Calculated properties

| compound | space group | system | theory | remark | result |
|---|---|---|---|---|---|
| orthorhombic Al₂NiSc | Cmcm, no. 63 | - | r²SCAN | not checked against measurements | electron-phonon mass enhancement parameter λ 0.252; electron–phonon transport coupling parameter λ_tr for current along a 0.252; electron–phonon transport coupling parameter λ_tr for current along b 0.324; λ_tr along the c axis 0.227; logarithmic average phonon frequency ω_log 23.0 meV |
| (101)-oriented α-cristobalite SiO₂ with 4.9 single surface silanol groups per square nanometer | - | etch step (*O)SiF3 + H2O(g) → *OH + SiF3(OH)(g) (H2O breaking the last Si-O back bond), 1.63 nm² cell | HSE06-D3(BJ)//r2SCAN+rVV10 with a CCSD(T) cluster correction | r2SCAN+rVV10 missed its lab check on barriers | activation energy E_a with respect to the adsorbed reactant state 1.48 eV; transition-state energy relative to the separated reactants 0.94 eV; energy barrier for the back reaction from the adsorbed product complex 1.20 eV |
| bare amorphous InGaZnO4 | - | reaction H2S → SH* + H* (dissociative adsorption), 1.16 nm² cell | r2SCAN+rVV10 | one patch of a glass that a learned potential made | ΔZPE of adsorption prior to reaction 0.07 eV; zero-point correction to the reaction energy (from the separated reactants to the product) 0.13 eV |
| (111)-oriented bixbyite In₂O₃ with a hydroxylated surface (bridging OH: 3.4 nm⁻²) | - | band of the antisymmetric C-H stretch of CH3 bonded to Si (6 modes per cell) at the reacting site after the step O-H* + SiMe3(NMe2) → O-SiMe3* + HNMe2, 1.8 nm² cell | r2SCAN+rVV10 | noisy force constants; the product may have lower forms | Cartesian interatomic force constant along the bond 29.7 eV/Å² |
| aqueous conversion of [Co(C2H7NO)2(H2O)2]²⁺ (octahedral, quartet, ligand bound by 2 alcohol OH and 2 amine N, protonated at coordinated alcohol O ×2) to [Co(C2H7NO)2(H2O)4]²⁺ (octahedral, quartet, ligand bound by 2 amine N, protonated at alcohol O ×2) | - | balanced by liquid water; ligand, in any protonation state: ethanolamine | LC-ωPBE-D3(BJ)/SMD//B3LYP-D4 with no outer waters | not checked against measurements | standard Gibbs free energy change at 25 °C 52.6 kJ mol⁻¹ |
| bare Mo(110) | - | bis(acetylacetonato)dioxomolybdenum adsorbed on a full inhibitor layer of acetic acid (bound by AcOH → C2H3O* + O* + ½ H2; 3.9 per nm²), less one molecule per cell,, 1.54 nm² cell | optB88-vdW//r2SCAN+rVV10 | not checked against measurements | ΔE_ads for the molecularly adsorbed state (negative = stable) -3.20 eV |
| hydroxylated m-ZrO₂(1̄11) with 4.5 × 10¹⁴ bridging OH/cm² | - | tricarbonyl(trimethylenemethane)ruthenium adsorbed on a full inhibitor layer of butanethiol (bound by BuSH + OH* → C4H9S* + H2O; 3.0 per nm²), 1.33 nm² cell | transition-state theory on r2SCAN+rVV10 | not checked against measurements; with estimated vibrations | Arrhenius activation energy of molecular desorption at 250 °C 0.72 eV; log10 of the frequency factor for molecular desorption in s⁻¹ at 250 °C 17.6; log10 k_des (k_des in s⁻¹) for desorption of the intact molecule at 150 °C 9.0; log10 k_des (k_des in s⁻¹) for desorption of the intact molecule at 250 °C 10.6; log10 k_des (k_des in s⁻¹) for desorption of the intact molecule at 350 °C 11.7 |
| reaction Rh(cod)Cp(g) + 1/9 (CH3)3CNH2(g) → Rh(s) + 5/6 cod(g) + 7/6 CpH(g) + 5/18 CH3CCH(g) + 1/9 HCN(g) | - | cod: 1,5-cyclooctadiene | ωB97M-V with measured sublimation enthalpies | this method missed its lab check | heat of reaction at 298 K (ΔH) 0.72 eV |